[r2SCAN] AuAgCaBa (space group Amm2, No. 38): imaginary part of the interband dielectric function at 0.5 eV = 39, imaginary part of the interband dielectric function at 0.75 eV = 39, imaginary part of the interband dielectric function at 1 eV = 24, imaginary part of the interband dielectric function at 1.25 eV = 17, imaginary part of the interband dielectric function at 1.5 eV = 13, imaginary part of the interband dielectric function at 2 eV = 8.2
[r²SCAN+rVV10 shifted to the HSE06 gap] C16H28N6O16U2 (space group P-1, No. 2): refractive index n (λ → ∞) = 1.71, ε∞ = 2.92, index of refraction at 589 nm = 1.74, optical anisotropy Δn in the long-wavelength limit = 0.083, birefringence at 589 nm = 0.106, Abbe number Vd = 26
[r2SCAN] Co2HfGa (space group P4/mmm): total DOS at the Fermi energy calculated with SOC = 0.28 per eV per atom
[r²SCAN+U] MnNiMg30O32 (space group P4/mmm, No. 123): m* of holes parallel to the (001) plane = 23 m₀, hole mass parallel to the c-axis = 2.8 m₀
[HSE06] VSc3Mg2S8 (space group R-3m, No. 166): computed E_gap = 2.12 eV
[r²SCAN+rVV10 shifted to the HSE06 gap] AcHIBr (space group R3m, No. 160): refractive index n (λ → ∞) = 2.06, ε∞ = 4.24, index of refraction at 589 nm = 2.12, optical anisotropy Δn in the long-wavelength limit = 0.038, birefringence at 589 nm = 0.044, Abbe number Vd = 24
[r²SCAN+U] MnZn3F8 (space group Cm, No. 8): largest sphere-integrated spin magnetic moment = 4.10 μ_B
[r²SCAN+U] Hg2CuTeO6 (space group C2/m, No. 12): ΔE_hull = 50 meV per atom, ρ_calc = 9.23 g/cm3, formation energy with SOC = -0.792 eV/atom
[r2SCAN] Hf5VN6 (space group C2/m): stiffness matrix element C11 = 480 GPa, stiffness matrix element C12 = 149 GPa, stiffness matrix element C13 = 174 GPa, stiffness matrix element C22 = 478 GPa, stiffness matrix element C23 = 181 GPa, stiffness matrix element C33 = 446 GPa
[r²SCAN+rVV10] KCuP2Se5 (space group P21/c): absolute value of eQV_zz/h at the copper nucleus = 9.17 MHz, highest Cu NQR frequency = 5.19 MHz
[r2SCAN] čejkaite (Na4UO11C3) (space group Cc, No. 9): electric field gradient Vzz at U = 93.1 ×10²¹ V/m², asymmetry parameter of the electric field gradient at U = 0.01
[r2SCAN] ZnRb2CsF6 (space group P21/c, No. 14): mean atomic volume = 19.5 Å³ per atom
[r2SCAN] ThCu2Na2S4 (space group C2/m, No. 12): ΔE(VB1–VB2) = 0.33 eV
[r2SCAN] Sc6YLa (space group P-6m2, No. 187): unscreened intraband plasma energy = 2.23 eV, lowest principal unscreened plasma frequency = 1.66 eV, lowest plasmon energy ħω_pl = 7.82 eV, −ε′/ε″ (633 nm) = 0.03, fraction of incident sunlight absorbed by an opaque specimen = 42 %, T_vis of a 10 nm film = 22 %
[r2SCAN] Ru4Mg17Ce2 (space group I-42m, No. 121): formation energy = -0.20 eV/atom
[r2SCAN] Pd3IrSr2Sb4 (space group P-4m2, No. 115): imaginary part of the interband dielectric function at 0.5 eV = 58, imaginary part of the interband dielectric function at 0.75 eV = 45, imaginary part of the interband dielectric function at 1 eV = 28, imaginary part of the interband dielectric function at 1.25 eV = 22, imaginary part of the interband dielectric function at 1.5 eV = 15, imaginary part of the interband dielectric function at 2 eV = 8.3
[r²SCAN+rVV10] Sb5Se5S2 (space group C2/m, No. 12): average partial charge on antimony by Bader partitioning = 1.03 e, average partial charge on selenium by Bader partitioning = -0.69 e, average partial charge on sulfur by Bader partitioning = -0.84 e
[r2SCAN] Zn4LaSr3 (space group P4/mmm, No. 123): nearest-neighbour bond length d(La–Zn) = 3.23 Å, nearest-neighbour bond length d(Sr–Zn) = 3.33 Å
[r2SCAN] Y3GaSi3 (space group Imm2): optical dielectric constant (real part, 633 nm) = 8.8, imaginary part of the dielectric constant at a wavelength of 633 nm = 21
[r²SCAN+rVV10] C12H16Cl2N4Ni (space group P21/c, No. 14): formation energy = -0.21 eV/atom
[r2SCAN] Sc6Zn5Ga (space group Cmmm): ωp = 3.67 eV, Fermi-surface rms average of vF = 3.57 ×10⁵ m/s, ρ0λ product = 14.5 ×10⁻¹⁶ Ω m², minimum plasma frequency = 3.51 eV, maximum Drude plasma frequency = 3.77 eV, resistivity × MFP along the best axis = 13.6 ×10⁻¹⁶ Ω m²
[HSE06] CaCo2P4O14 (space group P1, No. 1): computed direct band gap = 2.51 eV
[r²SCAN+rVV10] La3NSe2 (space group C2/c, No. 15): 400–700 nm absorption cross section per volume of a sphere in water in the small-particle limit = 11 μm²/μm³, 700–1350 nm absorption cross section per volume of a sphere in water in the small-particle limit = 26 μm²/μm³
[r²SCAN+rVV10] K3SbS4 (space group Cmc21): computed E_gap = 2.67 eV